Simulation summary

SrMg$_3$Sn$_2$ (space group C2/m, No. 12) was studied in r²SCAN, where its absorptive part ε$_2$ of the interband dielectric function averaged from 800 to 2500 nm equals 19. LaMg$_2$Ir$_2$ (space group I4/mmm, No. 139) was studied in r²SCAN, where its absorptive part ε$_2$ of the interband dielectric function averaged from 800 to 2500 nm equals 22.